Compound	Space group	Theory	Enthalpy of formation [eV per atom]
AlBP<sub>2</sub>	P-4m2, tetragonal	SevenNet-0 (machine-learned potential)	-0.30